Simulation summary

| Formula | Space group | System | Functional | Remark | Result |
|---|---|---|---|---|---|
| CaLaPTe (11-20) surface | R3m | 6.5 Å thick layer | mBEEF | doubtful: it includes the strain energy of another functional's geometry | γ_surf 0.92 J m⁻² |
| chalcopyrite silver aluminum sulfide | - | substitutional Pd on the Al site, 1 in every 8 substituted | r²SCAN+D3(BJ)-ATM | - | net spin magnetization integrated over the cell 3 Bohr magnetons; maximum local spin moment 1.013 Bohr magnetons |
| Y4Ru3In | P4/mmm | Ge substituting for In, 1 in 4 | DFT-PBEsol | - | substitution energy E_sub -0.58 eV |
| Ta4MnSi (101) surface | P4/mcc | 7.8 Å thick layer | DFT-r2SCAN | - | D(E) averaged from about 0.2 eV below to about 0.2 eV above E_F 0.835 states/eV per atom |
| ordered AlP0.8Sb0.2 (100) surface | I-4 | 13.3 Å thick layer | SCAN+rVV10 | doubtful: it includes the strain energy of another functional's geometry | γ_surf 1.57 J m⁻² |
| SrPtAuSn2 | P4/nmm | (100) surface, 7.0 Å film | DFT-r2SCAN | doubtful: the cell's symmetry or starting geometry may have kept it from a lower structure | γ_surf 0.82 J m⁻² |
| Ti4WIn3 | P4/mmm | neutral W antisite on the In site (13-fold site), supercell size: 32 atoms, reference: pure elements | DFT-r2SCAN | - | formation enthalpy 0.37 eV |
| Co4NiCu2 | R3m | - | MACE-MPA-0 (machine-learned potential) | - | B_0 187 GPa |
| Fr2NiH4 | I4/mmm | - | DFT-r2SCAN | - | formation energy -0.21 eV atom⁻¹ |
| Zr2TiC2 (010) surface | C2/m | 9.3 Å thick layer | DFT (LDA) | - | electron work function 3.45 eV |
| CaLa2Pd2 | P4/mbm | neutral Ca vacancy, 30-atom cell, from the pure elements | DFT-r2SCAN | - | formation enthalpy 1.10 eV |
| EuIn4 (110) surface | C2/m | 8.8 Å thick layer | DFT-r2SCAN | - | electron work function 3.62 eV |
| Cr2InCl6 | P-31m | - | PET-OMat-S (machine-learned potential) | - | min. optical phonon freq. at Γ (imag. as negative) 44.76 cm-1 |
| Hf4Ti4Ni3Pd | Pm | - | DFT-r2SCAN | - | theoretical band gap 0.00 eV |
| PdGaO2 | P63/mmc | - | DFT-HSE06 | doubtful: it includes the strain energy of another functional's geometry | formation energy -1.39 eV atom⁻¹ |
| NaAg3TiTe4 | P-43m | Mg substituting for Ag, 1 in 12 | DFT-PBEsol | - | net spin magnetization integrated over the cell 1 Bohr magnetons; maximum local spin moment 0.435 Bohr magnetons |